Simulation summary

Compound, Space group, Case, Functional, Remark, Result
RbK₂P, Fm3̄m, (100)-oriented surface, r2SCAN, -, surface energy σ 0.28 J/m²
LaVAl₂, Cmcm, -, r2SCAN, -, theoretical density 4.59 g/cm3; energy above the convex hull of competing phases 185 meV per atom; atomisation energy per atom 4.20 eV/atom; DOS at EF 0.64 per eV per atom
LaCo₄B₄, P4₂/n, "(310)-oriented surface, nonmagnetic calculation", r2SCAN, -, work function Φ 4.00 eV
Pb₃Cu₃(PO₄)₄, C2/c, -, r2SCAN+rVV10, the magnetic order is undecided, net spin moment 0.04 μB/atom
Sm₂MgS₄, Fd3̄m, -, r2SCAN, -, V/N 26.0 Å^3/atom
La₂CoNi₉, Immm, -, r2SCAN, -, theoretical density 8.51 g/cm3; energy above the convex hull of competing phases 19 meV per atom; atomisation energy per atom 4.74 eV/atom; DOS at EF 0.68 per eV per atom
Cs9SrW5TcO24, P1, start: r²SCAN, derived from DFT (r2SCAN), -, Eg (r2SCAN starting point of G0W0) 3.03 eV
Ti₂MoCr, R3̄m, -, r2SCAN, -, highest magnetic moment on any atom 2.80 μB; μ_0M_s 0.00 T; unsigned degree of spin polarisation at EF 0.00 %; ferromagnetic stabilization energy relative to the lowest competing magnetic order -441 meV per magnetic atom
FeTiB₂O₆, Immm, -, r2SCAN+U, -, net spin moment 0.00 μB/atom
double perovskite Cs₂AgInF₆, Fm3̄m, -, HSEsol, -, net spin moment 0.00 μB/atom
CaAl₂HfO₆, Pnnm, -, r2SCAN, -, net spin moment 0.00 μB/atom
In₄Sb₃, R3m, -, r2SCAN+rVV10, -, theoretical band gap 0.00 eV
Ta₂Ru₃, Pnma, -, r2SCAN, -, net spin moment 0.00 μB/atom
CuMnO₃, Imm2, -, r2SCAN+U, -, enthalpy of formation -1.34 eV/atom
BaCu₂O₃, I4₁/amd, -, r2SCAN, -, highest magnetic moment on any atom 0.56 μB; μ_0M_s 0.00 T; ferromagnetic stabilization energy relative to the lowest competing magnetic order -52 meV per magnetic atom
LiGd₄H₃Br₈, Pm, -, r2SCAN, -, spin-spiral energy gain over the lowest collinear state 1.1 meV per magnetic atom; spin-spiral twist rate q 265 ° per nm; spin-spiral period 14 Å; angular deviation δθ from collinearity for the nearest twisted spin pair in the magnetic spiral 78 degrees
ZrNb₃Fe₈, I4̄2d, -, "r2SCAN+DMFT at 600 K with a fixed double counting, paramagnetic", -, "Eg (DMFT, paramagnetic) 0.0 eV; highest DMFT-calculated instantaneous local moment along the quantization axis 1.96 μB; largest long-lived local moment of the paramagnet along a single axis from dynamical mean-field theory 0.73 μB"
Sb(TeO₃)Cl, R32, -, the RPA on formation and cohesion (on r2SCAN's orbitals), -, E_f (RPA) -1.12 eV/atom; E_coh (RPA) 3.37 eV/atom
Ag₂ZnSnS₃, P4/nmm, -, r2SCAN+rVV10, -, V/N 21.3 Å^3/atom
CsPaSe3, Pnma, -, HSEsol, -, theoretical smallest valence-to-conduction band separation at the same k-point 2.39 eV; theoretical density 5.85 g/cm3; energy above the convex hull of competing phases 22 meV per atom
CoGaGeO₅, P2/m, -, r2SCAN+U, -, V/N 10.0 Å^3/atom
Re₂FeB₆, P6₃/mmc, -, r2SCAN, -, theoretical density 10.56 g/cm3; energy above the convex hull of competing phases 26 meV per atom; atomisation energy per atom 6.66 eV/atom; DOS at EF 0.19 per eV per atom
KSiB3, R-3m, -, r2SCAN, -, V/N 12.9 Å^3/atom
Pd₄Ag₂Hg₄Cd₃S₄, P4̄m2, -, r2SCAN+rVV10, -, theoretical density 9.19 g/cm3; atomisation energy per atom 2.83 eV/atom; DOS at EF 0.269 per eV per atom